La3YBi2Sb2 (space group Cmmm) | DFT (PBEsol) | formation energy per atom -1.1 eV per atom
Cu3PSe4 (space group Pmn21), Si incorporated on the P sublattice, 1-in-4 replacement | DFT (r2SCAN) | substitutional energy -1.3 eV
Y2ScZr3N6 (space group C2/m), (010) surface, 14.7 Å slab | hybrid DFT (HSE06) (remark: doubtful: it includes the strain energy of another functional's geometry) | E_surf 2.5 J m-2
HgSn3SbP (space group P21/m), (010) surface, 4.0 Å film | DFT (PBEsol) | E_surf 0.4 J m-2
HfTaSSe3 (space group Pm), 2D sheet, layer number N = 1 | PET-OMAD-S (machine-learned potential) (remark: doubtful: it includes the strain energy of another functional's geometry) | formation energy per atom -1.1 eV per atom
LaAu2Ge2 (space group I4/mmm), neutral Au vacancy, 25-atom cell | r²SCAN+SOC | electronic density of states near the Fermi level (within about 0.4 eV) 0.314 states/eV per atom
Ga3Al2As5 (space group I-4m2), (100) surface, 6.0 Å film | DFT (r2SCAN) | VBM depth below vacuum 5.4 eV
L12 TaCo3, Na incorporated on the Ta sublattice, 1-in-8 replacement | DFT (r2SCAN) | length of lattice vector a 3.602 Å | average distance from the dopant site to its 12 nearest neighbors 2.575 Å | volume change per atom 0.114 %
LiMnO4 (space group Cmcm), Cr substituting for Mn, 25% Cr | mTASK | net magnetic moment of the simulation cell (spin only) 1 μ_B | maximum atom-resolved spin moment 0.573 μ_B
ZrTaSn2Se8 (space group P2/m), neutral Sn vacancy, 36-atom supercell | rev-vdW-DF2 (remark: doubtful: the cell, or its vacuum, may be too small for this result) | electronic density of states near the Fermi level (within about 0.4 eV) 0.295 states/eV per atom
In2GaAl4P7 (space group Cm), Ge incorporated on the Al sublattice (site 4 of 4), 1-in-8 replacement | hybrid DFT (HSE06) | calculated maximum gap around the Fermi energy 1.729 eV | calculated HOMO-LUMO gap 0.000 eV
NiPS (space group Pca21), (100) surface, 10.9 Å slab | r²SCAN+rVV10 | work function 5.3 eV